crystal & symmetry & method & remark & formation energy from the elements [eV atom⁻¹] \\
\hline
Ta$_{2}$MoN$_{3}$ & No. 187 & SCAN+rVV10 & doubtful: it includes the strain energy of another functional's geometry & -1.01 \\
Pb5Sn3S8 & Pmm2 & PET-OMat-S (machine-learned potential) & - & -0.50 \\
VRuAg2 & P4/nmm & DFT (PBEsol) & - & -0.04 \\
pyrochlore indium germanate & - & DFT (r2SCAN) & - & -1.88 \\